Calculated properties

formula  space group  functional  result
CsInP2  P-421m  r²SCAN+rVV10  ρ_calc 4.12 g cm⁻³; energy relative to competing phases 21 meV per atom; cohesive energy per atom 3.12 eV atom⁻¹
NaLaMg7As6  P312  DFT (r2SCAN)  magnetic moment 0.00 Bohr magnetons per atom
Ni6MoO8  Fm-3m  r²SCAN+U  average volume per atom 10.0 Å³ per atom
NaPdPS4  I4/mcm  r²SCAN+rVV10  ρ_calc 2.98 g cm⁻³; energy relative to competing phases -13 meV per atom; cohesive energy per atom 3.72 eV atom⁻¹
TlAlSi2Te6  P312  HSEsol  calculated band gap Eg 0.14 eV
Li4BeTeBr4  P3m1  hybrid DFT (HSE06)  calculated lowest direct bandgap 3.94 eV
Ba2La2As3  I213  DFT (r2SCAN)  magnetic moment 0.12 Bohr magnetons per atom
Mn2PN3  Cc  r²SCAN+rVV10  maximum on-site magnetic moment 3.73 μB; magnetization 0.00 T; min(E_non-FM) − EFM -446 meV per magnetic atom